DFT results

tetragonal AgMg$_{2}$GaS$_{4}$ in #121; r2SCAN+rVV10; ΔE for the lowest-energy site swap of two unlike atoms 0.52 eV
CuCd2InSe4 in Cm, (001) surface; RPBE; surface formation energy 0.15 J/m2
orthorhombic Ti$_{5}$As$_{3}$ in #62; r2SCAN+rVV10; incompressibility 148 GPa
tetragonal LaPtAl$_{3}$ in #107, (103) facet; r2SCAN; surface formation energy 1.41 J/m2
tetragonal MgHf$_{2}$Ni$_{9}$ in #123; r2SCAN; mean atomic volume 12.2 A^3/atom
monticellite (CaMgSiO4) in Pnma; r2SCAN; r2SCAN full-QHA average linear CTE at 300 K 9.5 10⁻⁶/K; absolute ratio of negative- to positive-Grüneisen mode contributions to thermal expansion at 300 K, calculated with r²SCAN 0.00 %; vs measured: linear thermal expansion coefficient 12.8 10⁻⁶/K (monticellite, 273 to 1473 K)
AgCdInS3 in C2221, (310) surface; r2SCAN+rVV10; IE (semilocal DFT) 5.99 eV; semilocal electron affinity χ = E$_{vac}$ − E$_{C}$ 4.98 eV
tetragonal MnNi$_{15}$Zn$_{4}$ in #123, $\mathrm{B_{i}}$ defect; r2SCAN; B binding energy (one added atom) 0.74 eV; relaxation volume Ω$_{rel}$ of an interstitial boron atom 7.7 Å^3; change in total magnetic moment of the cell on adding one B atom -1.96 μ_B
ilmenite-type NiMnO3 in R-3; r2SCAN; elongation of the Wulff shape 1; equilibrium crystal shape (ECS) flatness 1.558; dominant facet family's share of the equilibrium crystal shape (ECS) area 42 %; Wulff-shape surface energy Σγ_hkl A$_{hkl}$/ΣA_hkl 1.40 J/m2; formation energy ΔE$_{f}$ for a 5 nm crystallite -1.638 eV atom⁻¹; sphericity of the Wulff shape 0.91
cubic MnPt$_{7}$ in #225, (111) facet; r2SCAN+rVV10; surface formation energy 2.07 J/m2
orthorhombic SrCuScTe$_{3}$ in #63, (011) facet; r2SCAN+rVV10; surface formation energy 0.50 J/m2
rhombohedral Bi$_{2}$Te$_{3}$; r2SCAN; density ρ 7.29 g cm⁻³; energy relative to the most stable decomposition products -64 meV atom⁻¹; cohesive energy of the solid 2.54 eV atom⁻¹; vs measured: density 7.7 g/cm³ (300 K), cohesive energy 2.34 eV per atom (heats of formation)
tetragonal AgVN$_{2}$ in #122; r2SCAN; incompressibility 140 GPa
orthorhombic AsPO$_{4}$ in #62; r2SCAN+rVV10; formation energy from the elements -1.92 eV atom⁻¹
trigonal Sr$_{3}$Al$_{3}$Ge$_{2}$SbO$_{14}$ in #150; r2SCAN; magnetization M 0.00 μ_B/atom
Ba4Sn11RuO16 in P1; r2SCAN; incompressibility 35 GPa